rhombohedral SeTe2Y2 (R-3m) by HSE06+D3 -> heat of formation -1.8 eV per atom
rhombohedral Ca16Y31CoO64 (calcium yttrium cobalt oxide) (R-3m) by r2SCAN -> density ρ 4.25 g/cc, decomposition energy (negative if stable) 69 meV per atom, cohesive energy (E_coh) 6.65 eV per atom
rhombohedral Mg3SiTe (R-3m) by r2SCAN+rVV10 -> density ρ 2.95 g/cc, decomposition energy (negative if stable) 37 meV per atom, cohesive energy (E_coh) 3.05 eV per atom
NaH2PO4 (P21/c), (010) surface by r2SCAN -> specific surface energy 0.3 J/m2
K3SbS3 (P213) by r2SCAN+rVV10 -> shear modulus μ 11 GPa, Young's modulus 27 GPa
cubic K2NbO6Sb (Fm-3m) by r2SCAN -> shear modulus μ 127 GPa, Young's modulus 310 GPa
tetragonal B2N4PbSr5 (I4/mmm) by r2SCAN+rVV10 -> density ρ 5.17 g/cc, cohesive energy (E_coh) 4.84 eV per atom
cubic KO3Ta (100) by r2SCAN+rVV10 -> ionization potential (IP) 4.7 eV
TlTaO4 (P2/c) by HSE06 -> calculated smallest direct gap 3.89 eV, calculated band gap with SOC 3.65 eV
monoclinic BaC8F3K19N16O (40-1) (Cm) by r2SCAN+rVV10 -> specific surface energy 0.3 J/m2
tetragonal Cu2MgSe4Si (I-42m) by PBEsol -> shear modulus μ 24 GPa, Young's modulus 65 GPa
rhombohedral GaGeIrPtTa2 (11-23) (R3m) by r2SCAN (remark: may be polar) -> specific surface energy 2.5 J/m2